DFT results

r²SCAN predicts that PrNiP [P63/mmc] has a colour CIELAB (L*) of 65, a colour CIELAB (a*) of 2, a colour CIELAB (b*) of 6 and a colour CIELAB (C*) of 7.
r²SCAN predicts that La2NiRhSn4 [Amm2, No. 38] has a colour CIELAB (L*) of 73, a colour CIELAB (a*) of 2, a colour CIELAB (b*) of 2 and a colour CIELAB (C*) of 3.
r²SCAN predicts that Rh4In3Sn [I4/mmm] has a colour CIELAB (L*) of 74, a colour CIELAB (a*) of -3, a colour CIELAB (b*) of 2 and a colour CIELAB (C*) of 3.
r2SCAN+rVV10 gives Cl2HPa [P6_3/mmc, No. 194] a colour CIELAB (L*) of 31, a colour CIELAB (a*) of 11, a colour CIELAB (b*) of -11 and a colour CIELAB (C*) of 15.
r²SCAN predicts that Cr3V2W [Cmmm, No. 65] has a colour CIELAB (L*) of 81, a colour CIELAB (a*) of -2, a colour CIELAB (b*) of 0.00 and a colour CIELAB (C*) of 2.
r²SCAN gives Cu3Te2 [P-42_1m, No. 113] a colour CIELAB (L*) of 57, a colour CIELAB (a*) of -2, a colour CIELAB (b*) of -10 and a colour CIELAB (C*) of 10.
r²SCAN predicts that CuAg2 [P4/nmm] has a colour CIELAB (L*) of 92, a colour CIELAB (a*) of 2, a colour CIELAB (b*) of 13 and a colour CIELAB (C*) of 13.
r²SCAN predicts that Ca2Pd4AgAs3 [P-4m2] has a colour CIELAB (L*) of 76, a colour CIELAB (a*) of 3, a colour CIELAB (b*) of 12 and a colour CIELAB (C*) of 12.
r²SCAN predicts that Cu9Mg2Sc [R-3m, No. 166] has a colour CIELAB (L*) of 85, a colour CIELAB (a*) of 1, a colour CIELAB (b*) of 5 and a colour CIELAB (C*) of 5.
r²SCAN predicts that CaCuSn2Zn [I-4m2, No. 119] has a colour CIELAB (L*) of 76, a colour CIELAB (a*) of -1, a colour CIELAB (b*) of -7 and a colour CIELAB (C*) of 7.
r²SCAN gives CaPd6Sn [P-6m2] a colour CIELAB (L*) of 81, a colour CIELAB (a*) of -1, a colour CIELAB (b*) of 8 and a colour CIELAB (C*) of 8.
r²SCAN predicts that Y4GaCSb [Cmcm] has a colour CIELAB (L*) of 70, a colour CIELAB (a*) of 4, a colour CIELAB (b*) of 2 and a colour CIELAB (C*) of 4.
r²SCAN predicts that FeNi3Se4 [P-43m, No. 215] has a colour CIELAB (L*) of 68, a colour CIELAB (a*) of 8, a colour CIELAB (b*) of 5 and a colour CIELAB (C*) of 9.
r²SCAN gives Ca2CuIr [Amm2, No. 38] a colour CIELAB (L*) of 76, a colour CIELAB (a*) of 1, a colour CIELAB (b*) of 7 and a colour CIELAB (C*) of 7.
r²SCAN predicts that SrIr2Al3 [Cmcm] has a colour CIELAB (L*) of 74, a colour CIELAB (a*) of 4, a colour CIELAB (b*) of 5 and a colour CIELAB (C*) of 7.
r²SCAN gives Ta5Zr [Cmmm, No. 65] a colour CIELAB (L*) of 71, a colour CIELAB (a*) of 16, a colour CIELAB (b*) of 2 and a colour CIELAB (C*) of 16.